Calculated properties

PBEsol run on Sc2TeSe (11-20) surface in P63/mmc, film thickness 3.9 Å finished: density of states within about 0.4 eV of the Fermi level = 0.820 states/eV per atom
PBEsol run on BaInGa2Ge in C2 finished: lattice constant a = 6.762 Å, lattice constant b = 10.46 Å, lattice constant c = 4.694 Å, density = 6.437 g/cm³, mean distance to the nearest neighbour = 2.791 Å, β of the conventional cell = 133.8 °